Simulation summary

Crystal, Space group, Method, Result
Sr₂ZnBiP (strontium zinc bismuth phosphide), P2₁/m, r2SCAN and r2SCAN+rVV10, optical dielectric constant 10.3; ionic contribution to the dielectric constant 7.07; refractive index 3.21; birefringence magnitude 0.917; sub-bandgap reflectance 0.275; clamped-ion polarisability 27.6 Å³ per formula unit
RbLiCl₂ (rubidium lithium chloride), Cmcm, HSE06, optical dielectric constant 2.39; refractive index 1.55; birefringence magnitude 0.005; sub-bandgap reflectance 0.046; clamped-ion polarisability 7.89 Å³ per formula unit
Rb₃TiF₇ (rubidium titanium fluoride), P4/mbm, HSE06, optical dielectric constant 2.13; refractive index 1.46; birefringence magnitude 0.015; sub-bandgap reflectance 0.035; clamped-ion polarisability 12.6 Å³ per formula unit
Hf₂N₂Se, P6₃/mmc, r2SCAN, optical dielectric constant 8.58; ionic contribution to the dielectric constant 12.5; refractive index 2.93; birefringence magnitude 0.118; sub-bandgap reflectance 0.241; clamped-ion polarisability 12.8 Å³ per formula unit